Computed values

Formula & Space group & System & Functional & Remark & Result \\
\hline
amorphous Ga-Zn oxide (Ga:Zn = 5:1) & - & O atom (of a hydroxyl; neighbours Ga at 1.92 Å (which has 4 O), Ga at 1.95 Å (5 O); H at 0.993 Å; 0.99 Å from the defect) at interstitial H (charge +1; as a hydroxyl; nearest metals Ga at 2.3 Å, Ga at 2.4 Å, Ga at 2.7 Å, Ga at 2.9 Å and Ga at 3.0 Å) & r2SCAN & not checked against measurements; a learned potential made the glass; without the cell's charged background, about 0.2 eV higher per unit of positive charge; with the core hole its sign may differ & initial-state chemical shift of the O 1s binding energy from its mean in the defect-free film 0.73 eV; O 1s binding energy shift in the initial-state approximation, relative to the same atom without the defect 1.16 eV \\
BCl3 adsorbed on bare Cu(110) & - & coverage 0.93 per nm², intact & r2SCAN+rVV10 & - & sum of the net atomic Bader charges over the adsorbate -0.66 e; adsorbate-induced work function change 0.04 eV \\
the reaction Ir(MeCp)(cod)* + O* → Ir(cyclo[C(CH2)CHCHCHCH])(cod)* + OH* on Ir(100) & - & cod: 1,5-cyclooctadiene & harmonic transition-state theory on rev-vdW-DF2 & this method missed its lab check on barriers & log10 of the forward rate constant in s⁻¹ at 200 °C, per site at unit coverages 8.8; log10 of the forward rate constant in s⁻¹ at 300 °C, per site at unit coverages 9.4; log10 of the forward rate constant in s⁻¹ at 400 °C, per site at unit coverages 9.8 \\
a-Al$_{2}$O$_{3}$-coated a-InGa$_{3}$Zn$_{2}$O$_{8}$ & - & O atom (bonded to 1 H at 0.97 Å, 1 Zn at 2.01 Å and 1 Sn at 2.02 Å; bonded to the added H and Sn; 1.5 Å into the amorphous InGa3Zn2O8 from the interface) at Sn on Ga's site with added H (charge +2; 0.6 Å into the amorphous InGa3Zn2O8 from the interface) in a stack & HSE06 ΔSCF & atoms' shifts narrowly missed their lab check; one small model of the interface; includes a wider rearrangement of the stack; an unsure alignment & E$_{B}$ − ⟨E$_{B}$⟩ for O 1s (average taken inside the amorphous InGa$_{3}$Zn$_{2}$O$_{8}$ without the defect) 1.08 eV \\
bare rutile SnO$_{2}$(110) & - & ordered monolayer of the amine C10H6F17N (R-NH2 → RNH2*, R = 1H,1H,2H,2H-perfluorodecyl) & optB88-vdW on rev-vdW-DF2 geometries & this kind of calculation missed its lab check; sensitive to the slab's thickness & grafting density σ with minimum energy per molecule (σ = 1.86, 2.33 or 3.11) 2.33 molecules/nm² \\
wurtzite GaN & P63mc & Ca on Ga's site next to a vacancy of N, charge +1, spin 1/2, about Cs symmetry, nucleus: Ga with 4 N at 1.93 to 1.99 Å, 3.04 Å from the atom with the most spin, mean of 2 alike & PBEsol on HSE06 geometries & rough, as it's sensitive to the k-mesh; the isotropic part lacks core polarization & ⁶⁹Ga isotropic hyperfine coupling 39.6 MHz; anisotropic part (A∥ − a$_{iso}$)/2 of the ⁶⁹Ga hyperfine interaction 1.81 MHz \\
TiN(111), with a full layer of NH in the places of the next N & - & reaction N-H* + Zr(NMe2)4 → N-Zr(NMe2)3* + HNMe2 (first ligand exchange), 0.93 nm² cell & RPBE//r2SCAN+rVV10 & r2SCAN+rVV10 missed its lab check on barriers; a higher saddle may lie on the way; crowded by its periodic images & activation barrier from the adsorbed state 1.94 eV; transition-state energy relative to the separated reactants 2.74 eV; reverse barrier from the adsorbed products 0.54 eV; max(E$_{j}$ − E$_{i}$) over all states i and later states j of the reaction path, including the desorbed state 2.74 eV \\
zircon-type HfSiO$_{4}$ & - & aluminum-phosphorus pair ($\mathrm{Al_{Si}}$–$\mathrm{P_{Si}}$), charge +1, spin 1/2, about Cs symmetry, nucleus: Al with 4 O at 1.70 to 1.81 Å, part of the defect, 1.81 Å from the atom with the most spin & PBEsol on HSE06 geometries & the isotropic part lacks core polarization & isotropic component of the aluminum-27 hyperfine interaction -18.2 MHz; b(²⁷Al) = (A$_{∥}$ − A$_{iso}$)/2 0.78 MHz \\
Si(100)-(2×1), with one H on each dimer atom & - & etch step (*Si)2(*SiH)SiH + OH(g) → (*Si)2(*SiH)Si• + H2O(g) (OH• taking H), 1.18 nm² cell & r2SCAN+rVV10 & not checked against measurements & ΣE(isolated products) − ΣE(isolated reactants) -1.75 eV; reaction energy ΔE$_{r}$ (free reactants to adsorbed products, desorption excluded) -2.01 eV; desorption energy of the gas-phase product 0.26 eV \\
4H-SiC & - & boron-magnesium pair ($\mathrm{B_{C}}$–$\mathrm{Mg_{Si}}$), on the quasi-cubic site of C and the quasi-cubic site of Si, net spin 0 μB at charge -1 and 1 μB at charge -2, in a metastable form at charge -1 & DD-r2SCAN & - & (-1/-2) thermodynamic transition level above the valence band edge 1.85 eV; (-1/-2) thermodynamic transition level below the conduction band edge 1.65 eV \\
PtAl & P213 & interstitial N next to a vacancy of Al & PBEsol + defect scattering theory & not checked against measurements; only the initial slope, as a whole at.% may add far less; spin-orbit coupling would change it; only metastable, as the same atoms are lower as a pair; another form has nearly the same energy & Δρ$_{0}$/c in the dilute limit 120 μΩ cm per at.% \\
gas-phase ligand-exchange reaction PtF$_{6}$ + SiH(CH$_{3}$)$_{3}$ → PtHF$_{5}$ + SiF(CH$_{3}$)$_{3}$ & - & - & r2SCAN-D4//ωB97X-D3(BJ) & not checked against measurements; a species has a lower, rearranged form; strong spin-orbit coupling is left out & ΔH$_{r}$(T = 298 K) -229.3 kJ/mol \\
polar orthorhombic HfO$_{2}$ & Pca2$_{1}$ & titanium on the hafnium site ($\mathrm{Ti_{Hf}}$), charge +1, spin 1/2, about C1 symmetry, nucleus: Ti with 7 O at 1.89 to 2.26 Å, part of the defect, 2.14 Å from the atom with the most spin & r2SCAN on HSE06 geometries & transition-metal guests' couplings missed their lab check; a lower, rearranged state exists; the electron may be partly the host's own; the orbital term is left out, and may be large; in a test radical the isotropic part was over 25% off the all-electron value & axial component of the ⁴⁷Ti hyperfine tensor, (A∥ − a$_{iso}$)/2 -0.19 MHz \\
RhAl & Pm-3m & Ag migration by the vacancy mechanism, on Al's site, paired with a vacancy of Al, rich limits set by the pure elements or spontaneous vacancies, ignoring other compounds & RPBE on r2SCAN geometries & the same calculation in r2SCAN missed its lab check; diffusion in real samples may be far faster & Q with thermal equilibrium vacancies (Rh-rich limit) 2.40 eV; Q with thermal equilibrium vacancies (Al-rich limit) 3.98 eV \\
cyclo[C(CH$_{2}$CH$_{3}$)(SiI$_{2}$)CHCHCHCH]* → cyclo[C(CH$_{2}$CH$_{3}$)(SiI)CHCHCHCH]* + I* on Co/Si-terminated CoSi$_{2}$(110) & - & - & harmonic transition-state theory on RPBE//rev-vdW-DF2 & - & log10 k$_{f}$(200 °C) in s⁻¹ 13.0; log10 k$_{f}$(300 °C) in s⁻¹ 13.1; log10 k$_{f}$(400 °C) in s⁻¹ 13.1; base-10 logarithm of the per-site reverse rate constant in s⁻¹ at 300 °C and unit coverages 8.5 \\
gaseous BMe2(dmae)⁺ & - & doublet, in loosely held pieces, cation of: (2-dimethylaminoethoxy)dimethylborane & ωB97X-D3(BJ) & - & zero-point energy 6.055 eV \\
Mo & Im$\bar{3}$m & Mn_Mo-H_i pair, 108-site supercell, 2.80 Å apart, sharing 2 host neighbours, H beside 4 Mo & r2SCAN & not checked against measurements; the functionals find different magnetic states; this functional magnetizes the host in some of these cells, perhaps spuriously & pair binding energy (positive when binding is favorable) 0.113 eV \\
dissociation of adsorbed MoBr$_{4}$ into adsorbed MoBr$_{3}$ and adsorbed Br on the Si-terminated (110) surface of Mo$_{3}$Si precovered with 7.4 Br per nm² & - & 1.35 nm² cell & harmonic transition-state theory on RPBE//rev-vdW-DF2 & may be too fast, as any rise to the separated fragments isn't counted & log10(s$_{r}$) at 300 °C, with s$_{r}$ the reactive sticking coefficient without blocking by the layer -51.3 \\
MFM capacitor at V = 0 (film: Pca21 Hf$_{0.5}$Zr$_{0.5}$O$_{2}$ (001), both electrodes: W (110)) & - & 8 cation planes thick, ordered alloy, bcc W strained to fit the film, abrupt single-domain model, polarization counted from cubic fluorite, with Mo in place of all the outermost cations and 1 O added for each outermost cation at its top interface, polarized toward the top interface, planes counted from the interface that the polarization points away from & r2SCAN+rVV10 & not checked against measurements & cation–anion polar displacement along the film normal in cation plane 8 0.25 Å \\
amorphous oxide with a metal composition of In:Ga:Zn = 2:1:3 & - & O atom (bonded to 2 In and 2 Zn; 2.61 Å from the defect) at an O vacancy holding two H (charge 0; as two H on metals; the missing O was bonded to 3 In and 1 Zn; nearest metals In at 2.0 Å, In at 2.1 Å, Zn at 2.5 Å, In at 2.6 Å and Zn at 3.2 Å) & r2SCAN & not checked against measurements; a learned potential made the glass; with the core hole its sign may differ & initial-state chemical shift of the O 1s binding energy from its mean in the defect-free film 0.04 eV; O 1s binding energy shift in the initial-state approximation, relative to the same atom without the defect 0.28 eV \\
isolated Bi adatom at the B-type step (triangular microfacet) on Ru(0001) & - & - & transition-state theory on PBEsol & the same calculation in r2SCAN+rVV10 missed its lab check on barriers & k$_{hop}$,down per path (T = 25 °C) 3.7 s⁻¹; k$_{hop}$,down per path (T = 100 °C) 740 s⁻¹; k$_{hop}$,down per path (T = 250 °C) 310000 s⁻¹; k$_{hop}$,down per path (T = 400 °C) 8.8e+06 s⁻¹ \\
the reaction SiBrI2* → SiI2* + Br* on Si-terminated ZrSi2(021) (axes c < a < b) & - & - & RPBE//rev-vdW-DF2 & - & E$_{a}$ from the adsorbed reactant 0.37 eV \\
β-Ga$_{2}$O$_{3}$ & C2/m & beryllium-iron pair ($\mathrm{Be_{Ga}}$–$\mathrm{Fe_{Ga}}$), charge +1, at a 4-fold site of Ga and a 6-fold site of Ga, C1 symmetry, local vibrational mode: the 2nd highest of 2 & RPBE at r2SCAN's lattice & its lab check passed, but had no case like this; may lie within the host's longitudinal optical band & mode frequency (harmonic) 859 cm-1 \\
HfZrO$_{4}$ & Pc & fluorine-lanthanum pair ($\mathrm{F_{O}}$–$\mathrm{La_{Hf}}$), polar orthorhombic phase, Hf and Zr in alternate (001) planes, charge 0, on the O site with 2 Hf at 2.04 to 2.13 Å and 1 Zr at 2.17 Å, atom: O with 1 Zr at 2.03 Å, 1 Hf at 2.06 Å and 1 La at 2.21 Å, 2.2 Å from the defect & r2SCAN ΔSCF & such values missed their lab check & O 1s core-level shift relative to the same site in the perfect crystal -0.24 eV; ΔE$_{B}$(O 1s) relative to the perfect-crystal O site average -0.46 eV; initial-state contribution to the O 1s core-level shift relative to the same site in the perfect crystal -0.27 eV; final-state relaxation contribution to the O 1s BE shift from the perfect-lattice value at the same site 0.03 eV \\
CH$_{3}$NCCH* on Al/Cu-terminated θ-CuAl$_{2}$(101) & - & - & rev-vdW-DF2 & - & maximum C-N bond length within the adsorbate 1.47 Å \\
the reaction Rh(cyclo[CH2CHCHCHCHCH])(MeCp)* → Rh(MeCp)* + cyclo[CH2CHCHCHCHCH]* on Rh(100) & - & - & harmonic transition-state theory on rev-vdW-DF2 & this method missed its lab check on barriers; a bond is so stretched that an adsorbate may be little more than its pieces; the barrier may be too low, as DFT didn't follow the whole path & log10 k$_{f}$(200 °C) in s⁻¹ 8.8; log10 k$_{f}$(300 °C) in s⁻¹ 9.5; log10 k$_{f}$(400 °C) in s⁻¹ 9.9 \\
Al on the Si site at the tetragonal MoSi$_{2}$(110)/Ru(0001) coincidence interface & - & one solute atom per 1.24 nm², matched at 7:19 surface cells, rotated by 4.2°, Ru strained by 1.6% and 1.3% & r2SCAN & this method missed its lab check; an idealized interface, with no sites tried inside the Ru; the conductor would break within itself first & change in ideal work of separation per segregant atom, Rice-Wang thermodynamic model, segregant on the MoSi$_{2}$ fracture surface (negative if embrittling) -0.17 eV; change in work of separation per unit area, solute on the MoSi$_{2}$ fracture surface -0.02 J/m2 \\
rhombohedral LaAlO3 & R-3c & Nb on Al's site & r2SCAN with HSE06 band edges & such peaks were too low in GaN & emission maximum assuming radiative hole capture by a center of charge +1 3.07 eV \\
reaction C6H6* → cyclo[CCHCHCHCHCH]* + H* on Mo/Si-terminated tetragonal MoSi2(110) & - & - & rev-vdW-DF2 & not checked against measurements & reaction energy for separately adsorbed reactants and products 0.12 eV \\
aqueous cleavage of the Si-O bond of Si(CH=CH2)(CH3)2-OSiH3 (a cluster model of a silylated oxide or low-k film) by HF & - & 3 further explicit waters, etchant at 1 mol/L, associative path & PBE0-D3(BJ)/SMD//B3LYP-D4 & this method missed its lab check & Gibbs free energy of the reactant complex relative to the separated reactants at 25 °C 23.1 kJ/mol; relative Gibbs free energy of TS1 (Si-F bond forming and 2 H transfers, 25 °C, separated reactants set to zero) 103.8 kJ/mol; Gibbs free energy change for forming the intermediate adduct from the separated reactants at 25 °C 101.4 kJ/mol; G(product complex) − G(separated reactants) at 25 °C 17.0 kJ/mol \\
interstitially incorporated O close to where an amorphous Al$_{2}$O$_{3}$ film meets bixbyite-phase In$_{2}$O$_{3}$(001) & - & 2.7 Å into the amorphous Al2O3 from interface 2, bonded to 1 Al + 1 In + 1 O at charge +2, bonded to 3 Al at charge -2 & HISS & one site in one model; not converged with the cell's size; its depth differs with its charge; the same calculation in HSE06 missed its lab check & effective correlation energy U_eff at charge state +1 -0.47 eV \\
In$_{2}$O$_{3}$ in the amorphous phase & - & O atom (neighbours In at 2.08 Å (which has 5 O), In at 2.16 Å (5 O), In at 2.23 Å (5 O), In at 2.24 Å (4 O); 2.61 Å from the defect) at an O vacancy (charge 0; the missing O was bonded to 4 In; nearest metals In at 1.7 Å, In at 2.0 Å, In at 2.3 Å, In at 2.7 Å and In at 3.4 Å), 1 eV broadening, energy scale calibrated to ZnO's measured peak & r2SCAN with a full core hole & not checked against measurements; a learned potential made the glass & peak absorption cross section at the oxygen K edge (1st peak out of 4) 1.30 Mb; X-ray absorption cross-section σ at the 2nd of 4 O K-edge peaks 0.52 Mb; O K-edge XAS peak height (absolute cross section, 3rd of 4 peaks) 0.70 Mb; O K-edge absorption cross section at the 4th of 4 peaks 0.41 Mb \\